First-principles data

crystal & space group & case & functional & work function [eV] \\
\hline
Sb1 Se2 & - & Si atom occupying a Sb lattice site in a sheet, 1 in every 12 substituted & DFT (PBEsol) & 5.28 \\
Al7 Zn2 (10$\bar{1}$0) surface & No. 162 & 8.5 Å thick layer & DFT (r2SCAN) & 3.90 \\
B1 Pt2 (0 1 0) surface & No. 58 & 13.9 Å thick layer & vdW-DF3-opt1 & 5.31 \\
Au4 Pt1 Y5 (1 1 0) surface & No. 123 & 10.0 Å thick layer & hybrid DFT (HSE06) & 3.27 \\
Ga2 Os1 (0 0 1) surface & No. 70 & 8.7 Å thick layer & BLYP & 4.02 \\
Ag2 Cu1 Se4 Sn1 (1 0 0) surface & No. 121 & 5.7 Å thick layer & DFT (PBEsol) & 5.11 \\
Mo2C & - & (11-20) film, about 10 Å thick, with W for the outermost Mo & vdW-DF3-opt2 & 4.61 \\
Ge6 Mg1 Rh4 (0 0 1) surface & No. 121 & 4.5 Å thick layer & optPBE-vdW & 5.00 \\